Computed values

formula & space group & functional & remark & result \\
\hline
Ag₂GeHgO₄ & Fmm2, orthorhombic & DFT (r2SCAN) & has imaginary modes; may be too low, without LO-TO splitting & highest phonon frequency ω_max 733 1/cm \\
aeschynite-type CrO₆WY & - & r2SCAN+U & - & highest phonon frequency ω_max 888 1/cm; mean vibrational frequency 392 1/cm; Debye temperature from the mean phonon frequency 752 K; widest gap in the phonon density of states 41 1/cm; ZPE 72.9 meV/atom; mass-specific isochoric heat capacity at 298 K 0.392 J g⁻¹ K⁻¹ \\
AlAuSe₂ & Ibam, orthorhombic & r2SCAN+rVV10 & - & highest phonon frequency ω_max 442 1/cm; mean vibrational frequency 174 1/cm; Debye temperature from the mean phonon frequency 333 K; widest gap in the phonon density of states 49 1/cm; ZPE 32.3 meV/atom; mass-specific isochoric heat capacity at 298 K 0.241 J g⁻¹ K⁻¹ \\
Zr2Fe3Si & P63/mmc & DFT (r2SCAN) & - & highest phonon frequency ω_max 365 1/cm; mean vibrational frequency 217 1/cm; Debye temperature from the mean phonon frequency 415 K; widest gap in the phonon density of states 35 1/cm; ZPE 40.3 meV/atom; mass-specific isochoric heat capacity at 298 K 0.359 J g⁻¹ K⁻¹ \\
Ba3Al2F12 & Pnnm & DFT (r2SCAN) & - & highest phonon frequency ω_max 701 1/cm; highest LO phonon frequency at Γ 701 1/cm; mean vibrational frequency 283 1/cm; Debye temperature from the mean phonon frequency 543 K; widest gap in the phonon density of states 34 1/cm; ZPE 52.7 meV/atom \\
MgMnO2 & R-3m & r2SCAN+U & - & highest phonon frequency ω_max 640 1/cm; mean vibrational frequency 329 1/cm; Debye temperature from the mean phonon frequency 632 K; widest gap in the phonon density of states 0 1/cm; ZPE 61.3 meV/atom; mass-specific isochoric heat capacity at 298 K 0.719 J g⁻¹ K⁻¹ \\
alpha-F₂HK & I4/mcm, tetragonal & DFT (r2SCAN) & - & highest phonon frequency ω_max 1701 1/cm; highest LO phonon frequency at Γ 1701 1/cm; mean vibrational frequency 476 1/cm; Debye temperature from the mean phonon frequency 913 K; widest gap in the phonon density of states 553 1/cm; ZPE 88.5 meV/atom \\
Li₂O₆PV & Pna2₁, orthorhombic & DFT (r2SCAN) & - & highest phonon frequency ω_max 1180 1/cm; highest LO phonon frequency at Γ 1180 1/cm; mean vibrational frequency 466 1/cm; Debye temperature from the mean phonon frequency 895 K; widest gap in the phonon density of states 259 1/cm; ZPE 86.8 meV/atom \\